[HSE06] monoclinic HfO₂ (space group P2₁/c), Ta_Hf-Zr_Hf, charge 0, spin 1/2, about C1 symmetry, nucleus: Hf with 7 O at 2.04 to 2.26 Å, 3.29 Å from the atom with the most spin (remark: hardly checked against measurements for such a metal; the isotropic part lacks core polarization): ¹⁷⁷Hf HFC principal value Aii (lowest in magnitude) = 6.86 MHz, ¹⁷⁷Hf HFC principal value Aii (second largest in magnitude) = 7.18 MHz, hafnium-177 hyperfine interaction tensor eigenvalue farthest from zero = 7.82 MHz
[HSE06] HfZrO₄ (space group Pc), C_O-F_O, polar orthorhombic phase, Hf and Zr in alternate (001) planes, charge 0, spin 1/2, on the O site with 1 Hf and 2 Zr at a mean 2.11 Å and the O site with 2 Hf and 2 Zr at a mean 2.19 Å, about C1 symmetry, nucleus: Hf with 6 O at 2.07 to 2.31 Å and 1 C at 2.26 Å, 2.26 Å from the atom with the most spin (remark: this charge is never the stable one; the isotropic part lacks core polarization): ¹⁷⁷Hf HFC principal value Aii (lowest in magnitude) = 68.8 MHz, ¹⁷⁷Hf HFC principal value Aii (second largest in magnitude) = 70.0 MHz, hafnium-177 hyperfine interaction tensor eigenvalue farthest from zero = 108 MHz